Q: What does r²SCAN give for amorphous Ni63Ir28P9 (remark: a learned potential made the glass; some cells are partly ordered; this method failed its lab check)?
A: The total thermal conductivity (100 K) is 2.94 W/(m K), the total thermal conductivity (150 K) is 4.26 W/(m K), the total thermal conductivity (200 K) is 5.53 W/(m K), the total thermal conductivity (250 K) is 6.79 W/(m K), the total thermal conductivity (400 K) is 10.5 W/(m K) and the total thermal conductivity (500 K) is 13.0 W/(m K).

Task: estimate the r²SCAN result for amorphous Ni56Ta28P16 (remark: a learned potential made the glass; this method failed its lab check).
Answer: total thermal conductivity (600 K) 8.25 W/(m K)

Task: estimate the r²SCAN result for Ni50W22B28 glass (remark: a learned potential made the glass; this method failed its lab check).
Answer: total thermal conductivity (100 K) 1.96 W/(m K), total thermal conductivity (150 K) 2.79 W/(m K), total thermal conductivity (200 K) 3.56 W/(m K), total thermal conductivity (250 K) 4.30 W/(m K), total thermal conductivity (400 K) 6.48 W/(m K) and total thermal conductivity (500 K) 7.95 W/(m K)

Task: estimate the r²SCAN result for W62B38 glass (remark: a learned potential made the glass; this method failed its lab check).
Answer: total thermal conductivity (600 K) 9.71 W/(m K)

Task: estimate the r²SCAN result for amorphous Ni50W33B17 (remark: a learned potential made the glass; this method failed its lab check).
Answer: total thermal conductivity (600 K) 10.2 W/(m K)

Task: estimate the r²SCAN result for amorphous Ta49Ti34B17 (remark: a learned potential made the glass; this method failed its lab check).
Answer: total thermal conductivity (100 K) 1.78 W/(m K), total thermal conductivity (150 K) 2.53 W/(m K), total thermal conductivity (200 K) 3.27 W/(m K), total thermal conductivity (250 K) 4.01 W/(m K), total thermal conductivity (400 K) 6.25 W/(m K) and total thermal conductivity (500 K) 7.78 W/(m K)

Task: estimate the r²SCAN result for Zr68Nb22B10 glass (remark: a learned potential made the glass; this method failed its lab check).
Answer: total thermal conductivity (600 K) 10.8 W/(m K)

Task: estimate the r²SCAN result for amorphous W63B37 (remark: a learned potential made the glass; this method failed its lab check).
Answer: total thermal conductivity (600 K) 9.76 W/(m K)

Q: What does r²SCAN give for W49Ni30N21 glass (remark: a learned potential made the glass; this method failed its lab check)?
A: The total thermal conductivity (100 K) is 1.75 W/(m K), the total thermal conductivity (150 K) is 2.46 W/(m K), the total thermal conductivity (200 K) is 3.14 W/(m K), the total thermal conductivity (250 K) is 3.82 W/(m K), the total thermal conductivity (400 K) is 5.87 W/(m K) and the total thermal conductivity (500 K) is 7.27 W/(m K).

Task: estimate the r²SCAN result for Ni60Nb40 glass (at.%) (remark: a learned potential made the glass; this method failed its lab check).
Answer: total thermal conductivity (100 K) 2.33 W/(m K), total thermal conductivity (150 K) 3.31 W/(m K), total thermal conductivity (200 K) 4.23 W/(m K), total thermal conductivity (250 K) 5.12 W/(m K), total thermal conductivity (400 K) 7.75 W/(m K) and total thermal conductivity (500 K) 9.51 W/(m K)

Task: estimate the r²SCAN result for Ni60Nb31Mo9 glass (remark: a learned potential made the glass; this method failed its lab check).
Answer: total thermal conductivity (600 K) 11.4 W/(m K)

Q: What does r²SCAN give for Ni54Ti27Hf19 glass (remark: a learned potential made the glass; this method failed its lab check)?
A: The total thermal conductivity (600 K) is 8.16 W/(m K).

Task: estimate the r²SCAN result for amorphous Ca80Al20 (remark: a learned potential made the glass; this method failed its lab check).
Answer: total thermal conductivity (100 K) 2.38 W/(m K), total thermal conductivity (150 K) 3.41 W/(m K), total thermal conductivity (200 K) 4.41 W/(m K), total thermal conductivity (250 K) 5.39 W/(m K), total thermal conductivity (400 K) 8.31 W/(m K) and total thermal conductivity (500 K) 10.2 W/(m K)

Task: estimate the r²SCAN result for Zr65Cu35 glass (remark: a learned potential made the glass; this method failed its lab check).
Answer: total thermal conductivity (100 K) 2.07 W/(m K), total thermal conductivity (150 K) 2.91 W/(m K), total thermal conductivity (200 K) 3.71 W/(m K), total thermal conductivity (250 K) 4.50 W/(m K), total thermal conductivity (400 K) 6.86 W/(m K) and total thermal conductivity (500 K) 8.46 W/(m K)

Task: estimate the r²SCAN result for Cu64Y23Ti13 glass (remark: a learned potential made the glass; this method failed its lab check).
Answer: total thermal conductivity (100 K) 1.98 W/(m K), total thermal conductivity (150 K) 2.80 W/(m K), total thermal conductivity (200 K) 3.59 W/(m K), total thermal conductivity (250 K) 4.37 W/(m K), total thermal conductivity (400 K) 6.68 W/(m K) and total thermal conductivity (500 K) 8.20 W/(m K)

Q: What does r²SCAN give for Ti28Mg23Cu21N28 glass (remark: a learned potential made the glass; the alloy has partly unmixed; some cells are partly ordered; this method failed its lab check)?
A: The total thermal conductivity (600 K) is 6.74 W/(m K).

Q: What does r²SCAN give for W52Hf8B40 glass (remark: a learned potential made the glass; this method failed its lab check)?
A: The total thermal conductivity (600 K) is 8.53 W/(m K).

Q: What does r²SCAN give for amorphous W64Nb36 (remark: a learned potential made the glass; some cells are partly ordered; this method failed its lab check)?
A: The total thermal conductivity (100 K) is 2.50 W/(m K), the total thermal conductivity (150 K) is 3.57 W/(m K), the total thermal conductivity (200 K) is 4.60 W/(m K), the total thermal conductivity (250 K) is 5.61 W/(m K), the total thermal conductivity (400 K) is 8.61 W/(m K) and the total thermal conductivity (500 K) is 10.6 W/(m K).

Task: estimate the r²SCAN result for Mo67Si33 glass (remark: a learned potential made the glass; some cells are partly ordered; this method failed its lab check).
Answer: total thermal conductivity (100 K) 2.03 W/(m K), total thermal conductivity (150 K) 2.89 W/(m K), total thermal conductivity (200 K) 3.70 W/(m K), total thermal conductivity (250 K) 4.50 W/(m K), total thermal conductivity (400 K) 6.88 W/(m K) and total thermal conductivity (500 K) 8.47 W/(m K)

Q: What does r²SCAN give for amorphous W30Ni25P25Ta20 (remark: a learned potential made the glass; this method failed its lab check)?
A: The total thermal conductivity (600 K) is 8.04 W/(m K).

Q: What does r²SCAN give for amorphous Ta67N33 (remark: a learned potential made the glass; some cells are partly ordered; this method failed its lab check)?
A: The total thermal conductivity (600 K) is 7.32 W/(m K).

Q: What does r²SCAN give for Ni63Si20B17 glass (remark: a learned potential made the glass; this method failed its lab check)?
A: The total thermal conductivity (100 K) is 2.03 W/(m K), the total thermal conductivity (150 K) is 2.90 W/(m K), the total thermal conductivity (200 K) is 3.71 W/(m K), the total thermal conductivity (250 K) is 4.51 W/(m K), the total thermal conductivity (400 K) is 6.89 W/(m K) and the total thermal conductivity (500 K) is 8.48 W/(m K).

Task: estimate the r²SCAN result for amorphous Cu64P23Ti13 (remark: a learned potential made the glass; the alloy has partly unmixed; this method failed its lab check).
Answer: total thermal conductivity (100 K) 1.61 W/(m K), total thermal conductivity (150 K) 2.28 W/(m K), total thermal conductivity (200 K) 2.90 W/(m K), total thermal conductivity (250 K) 3.51 W/(m K), total thermal conductivity (400 K) 5.27 W/(m K) and total thermal conductivity (500 K) 6.41 W/(m K)

Q: What does r²SCAN give for amorphous Ta62B26N6Nb6 (remark: a learned potential made the glass; this method failed its lab check)?
A: The total thermal conductivity (100 K) is 1.64 W/(m K), the total thermal conductivity (150 K) is 2.32 W/(m K), the total thermal conductivity (200 K) is 2.99 W/(m K), the total thermal conductivity (250 K) is 3.65 W/(m K), the total thermal conductivity (400 K) is 5.65 W/(m K) and the total thermal conductivity (500 K) is 6.99 W/(m K).